Simulation summary

6R-tantalum disulfide (R3m); HSE06 (remark: doubtful: a reported test of magnetic order or of stability may not show what is said of it); density of states within about 0.4 eV of the Fermi level: 0.425 states/eV per atom
Sc$_2$TiZnN (P2/m); r²SCAN; density of states within about 0.4 eV of the Fermi level: 0.500 states/eV per atom
HfZr6Ti5Fe2Se4 (Cm); r²SCAN; density of states within about 0.4 eV of the Fermi level: 0.719 states/eV per atom; energy of mixing from Hf3Zr3FeSe2 and Zr3Ti3FeSe2 in the P31m structure: 13.42 meV/atom
Ta3W13 (Amm2); r2SCAN+SOC; density of states within about 0.4 eV of the Fermi level: 0.345 states/eV per atom
Ni3In (P63/mmc); optB88-vdW; density of states within about 0.4 eV of the Fermi level: 1.145 states/eV per atom; spin polarisation near the Fermi level: -19.37 %; largest spin moment on one atom: 0.171 μB
Cu3Au-type TiPt$_3$, Sn$_{Ti}$ center, 12.5% Sn; HSE06; density of states within about 0.4 eV of the Fermi level: 0.295 states/eV per atom
La$_2$PdCu$_3$Zn$_4$ (P$\bar{4}$m2), Co$_{Cu}$ center (5-fold site), 1 in 12; SG4; density of states within about 0.4 eV of the Fermi level: 0.672 states/eV per atom
Ti5Rh3 (Im-3m); rMS-RPBEl; density of states within about 0.4 eV of the Fermi level: 1.062 states/eV per atom
CaNb11Au4 (Cc), far pair; OFR2; density of states within about 0.4 eV of the Fermi level: 1.009 states/eV per atom
La$_2$Ir$_4$CuGa$_3$ (P$\bar{4}$m2), V$_{Ga}^{0}$ center (4-fold site), 30-atom cell; r²SCAN; density of states within about 0.4 eV of the Fermi level: 0.478 states/eV per atom
Ta$_8$Nb$_5$ (P$\bar{1}$), Ta$_{Nb}^{0}$ center (site 3 of 3), 26-atom cell; r2SCAN+D3(BJ); density of states within about 0.4 eV of the Fermi level: 1.258 states/eV per atom
MgAg$_3$ZnGa (P2$_1$/m); PBEsol; density of states within about 0.4 eV of the Fermi level: 0.254 states/eV per atom
NaSr2Ta3O9 (P-3m1), neutral Ta vacancy (site 1 of 2), 30-atom cell; HSEsol; density of states within about 0.4 eV of the Fermi level: 0.250 states/eV per atom
Y$_5$S$_7$ (C2/m), V$_{S}^{0}$ center (site 4 of 4), 36-atom cell; HSE12; density of states within about 0.4 eV of the Fermi level: 0.125 states/eV per atom
La$_6$NO$_5$ (C2/m); PBEsol; density of states within about 0.4 eV of the Fermi level: 0.426 states/eV per atom
Mg$_5$AgZn$_2$ (Fmmm), V$_{Mg}^{0}$ center (14-fold site), 32-atom cell; r²SCAN; density of states within about 0.4 eV of the Fermi level: 0.305 states/eV per atom
TaIr (Pmma); LAK; density of states within about 0.4 eV of the Fermi level: 0.706 states/eV per atom
EuCdSn (P6$_3$mc), Ga$_{Sn}$ center, 1 in 12; PBEsol (remark: doubtful); density of states within about 0.4 eV of the Fermi level: 2.544 states/eV per atom
Hf$_2$CrB$_6$ (P$\bar{3}$1m); PBEsol; density of states within about 0.4 eV of the Fermi level: 0.268 states/eV per atom; spin polarisation near the Fermi level: 38.64 %; largest spin moment on one atom: 1.792 μB
Hf$_5$Ru$_3$ (P4/mmm), Ir$_{Ru}$ center (site 1 of 2), 1 in 12; r²SCAN; density of states within about 0.4 eV of the Fermi level: 0.663 states/eV per atom
Ca2Au3Zn6 (P31m), neutral Ca vacancy, 33-atom cell; HISS; density of states within about 0.4 eV of the Fermi level: 0.346 states/eV per atom
MnCo2Al4 (R-3m), Hf substituting for Mn, 1 in 6; BEEF-vdW; density of states within about 0.4 eV of the Fermi level: 0.478 states/eV per atom; spin polarisation near the Fermi level: -4.33 %; net spin moment of the cell: 3.087 μB; largest spin moment on one atom: 2.819 μB
hexagonal close-packed aluminum, Pb$_{Al}$ center, 1 in 48; r2SCAN-L; density of states within about 0.4 eV of the Fermi level: 0.440 states/eV per atom
Hf$_4$NiSi (P4/mcc), Si$_{Ni}^{0}$ center, 24-atom cell; v2-sregTM; density of states within about 0.4 eV of the Fermi level: 0.858 states/eV per atom
Ir2PtNiAl4 (P4mm), Ru substituting for Ir (8-fold site), 1 in 8; BLYP; density of states within about 0.4 eV of the Fermi level: 0.299 states/eV per atom
MgCr$_5$S$_8$ (I$\bar{4}$m2), Mg$_{i}^{0}$ center, 28-atom cell; TM; density of states within about 0.4 eV of the Fermi level: 0.218 states/eV per atom; spin polarisation near the Fermi level: 40.10 %; net spin moment of the cell: 33.71 μB; largest spin moment on one atom: 3.688 μB
Y$_2$C$_2$Se (P$\bar{1}$); HSE06; density of states within about 0.4 eV of the Fermi level: 0.205 states/eV per atom
Pd$_5$Au$_2$Ag (Pbam), V$_{Pd}^{0}$ center (site 3 of 3), 32-atom cell; r2SCAN+SOC; density of states within about 0.4 eV of the Fermi level: 1.039 states/eV per atom
HfW$_2$RuO$_8$ (Cmm2); HSE06 (remark: doubtful: the average over energy may be far from the value at the Fermi level itself, and can even change the other way); density of states within about 0.4 eV of the Fermi level: 0.095 states/eV per atom
B2 RhIn, Ta$_{Rh}$ center, 12.5% Ta; r²SCAN; density of states within about 0.4 eV of the Fermi level: 0.595 states/eV per atom
W2TiMoS8 (P3m1), neutral W-on-Ti antisite, 48-atom cell; GFN1-xTB (tight binding); density of states within about 0.4 eV of the Fermi level: 0.286 states/eV per atom
IrIn$_5$ (Pmma); HISS; density of states within about 0.4 eV of the Fermi level: 0.285 states/eV per atom